Computed values

Within DFT-LDA, θ-TaN (remark: doubtful: it includes the strain energy of another functional's geometry) is found to have an E_f of -1.6 eV/atom. As measured, TaN (hexagonal) has a formation enthalpy of -251 kJ/mol (298 K). Sc₃BC₃ (P4/mmm, tetragonal) was studied in r2SCAN meta-GGA, where its E_f equals -0.7 eV/atom. RbCs₃C₄O₄ (Amm2, orthorhombic) was studied in r2SCAN meta-GGA, where its E_f equals -1.0 eV/atom. Al₅Co₂ (P6₃/mmc, hexagonal) was studied in DFT-LDA (remark: doubtful: it includes the strain energy of another functional's geometry), where its E_f equals -0.5 eV/atom. Experiment gives it a formation enthalpy of -294 kJ/mol (ε). Hf₅Te₄Se₄ (C2/m, monoclinic) was studied in DFT (PBEsol), where its E_f equals -1.0 eV/atom. In6GaSn2 (C2/m) was studied in HSE06 hybrid DFT (remark: doubtful: it includes the strain energy of another functional's geometry), where its E_f equals 0.1 eV/atom. La₂UO₆ (P-3m1, trigonal) was studied in BLYP, where its E_f equals -3.5 eV/atom. CuIrHfSc (F-43m, cubic) was studied in r²SCAN+D3(BJ), where its E_f equals -0.7 eV/atom. La2Bi2O4TeSe (Pm) was studied in r2SCAN meta-GGA, where its E_f equals -2.2 eV/atom. GaCo₃Fe₂ (P-3m1, trigonal) was studied in HSE06 hybrid DFT (remark: doubtful: it includes the strain energy of another functional's geometry), where its E_f equals -0.4 eV/atom. Co2PtNi2 (R-3m) was studied in PET-OMat-S (machine-learned potential), where its E_f equals 0.0 eV/atom. Within r²SCAN+rVV10, Al₂Rh₃Mo (P4/mmm, tetragonal) is found to have an E_f of -0.8 eV/atom.